Calculated properties

Formula & Symmetry & Functional & Lattice constant a [Å] & Lattice constant c [Å] & Density [g/cm3] & Mean nearest-neighbor separation [Å] & Minimum atomic pair distance r$_{min}$ [Å] \\
\hline
La-Sc-Rh compound LaSc$_5$Rh$_4$ & No. 123 & r²SCAN & 3.228 & 18.41 & 6.710 & 2.817 & 2.748 \\